Mn2PI (Cm) was studied in GGA-PBE, where its distance from iodine to the closest atom in its first coordination shell equals 2.882 Å and its distance from I to its farthest first-shell neighbor equals 3.378 Å.

Cs2Ge2Br3I3 (Cm) was studied in GGA-PBEsol, where its distance from iodine to the closest atom in its first coordination shell equals 2.802 Å and its distance from I to its farthest first-shell neighbor equals 2.890 Å.

SbSI (P21/m) was studied in PBE+D3(BJ), where its distance from iodine to the closest atom in its first coordination shell equals 3.115 Å and its distance from I to its farthest first-shell neighbor equals 3.395 Å.

Within GGA-PBE, Ni2PI (Cm) is found to have a distance from iodine to the closest atom in its first coordination shell of 2.522 Å and a distance from I to its farthest first-shell neighbor of 2.522 Å.

SO6I2 (C2/c) was studied in PBE+D3(BJ), where its distance from iodine to the closest atom in its first coordination shell equals 1.996 Å and its distance from I to its farthest first-shell neighbor equals 2.016 Å.

CuFeI4 (Cm) was studied in rev-vdW-DF2, where its distance from iodine to the closest atom in its first coordination shell equals 2.657 Å and its distance from I to its farthest first-shell neighbor equals 2.849 Å.